DFT results

With DFT-PBEsol, we obtain for ScAlO3 (scandium orthoaluminate) in R-3, no. 148 a bulk modulus of 209 GPa. Experimentally, ScAlO3 (orthorhombic perovskite, Pnma) has a bulk modulus of 218 GPa (298 K).

Calculations on PdAuSn in I4mm, no. 107 with DFT-HSE06 yield a bulk modulus of 122 GPa.

Calculations on Rh2Au3 in I4/mmm, no. 139 with DFT-PBEsol yield a bulk modulus of 208 GPa.

Calculations on CsTlBr2 in R-3m, no. 166 with PET-OMAD-S (machine-learned potential) yield a bulk modulus of 17 GPa.

With PET-OMat-S (machine-learned potential), we obtain for Ti2RuNiAl2 in P-6m2, no. 187 a bulk modulus of 145 GPa.

With DFT-PBEsol, we obtain for NaBiSeTe in R3m, no. 160 a bulk modulus of 33 GPa.

With PET-OMAD-S+D3(BJ) (machine-learned potential), we obtain for H2AlCl5 in P1, no. 1 a bulk modulus of 7 GPa.

With DFT-PBEsol, we obtain for GaAl5N3As3 in P3m1 a bulk modulus of 103 GPa.

With SevenNet-0 (machine-learned potential), we obtain for MgHg4Se2Te3 in I-4m2, no. 119 a bulk modulus of 36 GPa.

With DFT-PBEsol, we obtain for LaY3P4 in Pm-3m, no. 221 a bulk modulus of 86 GPa.

Calculations on Ca2La2Ir3RuSn4 in Fmm2, no. 42 with DFT-PBEsol yield a bulk modulus of 76 GPa.

With GFN1-xTB (tight binding), we obtain for Pb4SnTe5 in I4/mmm a bulk modulus of 97 GPa.

Calculations on PbGe2Si5 in P3m1, no. 156 with DFT-HSE06 yield a bulk modulus of 76 GPa.

With DFT-PBEsol, we obtain for YNiP2 in I-4m2, no. 119 a bulk modulus of 134 GPa.

Calculations on ZrMoCN in P-6, no. 174 with MACE-MPA-0 (machine-learned potential) yield a bulk modulus of 227 GPa.

With DFT-PBEsol, we obtain for BiAlF6 in R-3, no. 148 a bulk modulus of 14 GPa.

With DFT-PBEsol, we obtain for In2PAs in R-3m a bulk modulus of 55 GPa.

With SevenNet-0 (machine-learned potential), we obtain for K3VS2Se2 in Cmm2, no. 35 a bulk modulus of 6 GPa.

Calculations on Ca4P2ClI in R-3m with DFT-PBEsol yield a bulk modulus of 38 GPa.

With MACE-MPA-0+D3(BJ) (machine-learned potential), we obtain for ZnSiO3 in Amm2 a bulk modulus of 104 GPa. As measured, ZnSiO3 (high-pressure P21/c clinopyroxene) has a bulk modulus of 68 GPa (K0 of high-pressure phase).

Calculations on Hf2Cr3Mn in R-3m, no. 166 with DFT-PBEsol yield a bulk modulus of 212 GPa.

With PET-OMat-S (machine-learned potential), we obtain for Ta5NbN10 in Amm2 a bulk modulus of 231 GPa.

With PET-OMat-S (machine-learned potential), we obtain for FeNbF6 in Fm-3m, no. 225 a bulk modulus of 72 GPa.

With PET-OMat-S (machine-learned potential), we obtain for HfTi2Fe3Al6 in Imm2, no. 44 a bulk modulus of 145 GPa.